Calculated properties

| compound | system | functional | remark | short lattice constant of the pseudocubic cell [Å] | intermediate axis length of the pseudocubic unit cell [Å] | long-axis lattice parameter of the pseudocubic cell [Å] |
|---|---|---|---|---|---|---|
| tetragonal (P42/nmc) HfO2 with Al on 6.25% of the cation sites and compensating vacancies on 1.56% of the O sites | clamped to the polar phase's (001) plane at +2% biaxial strain, in its own lowest orientation, one quasi-random Hf30Al2O63 cell | r²SCAN+rVV10 | not checked against measurements; the tetragonal cell is distorted, and is tetragonal only on average | 4.997 | 5.098 | 5.327 |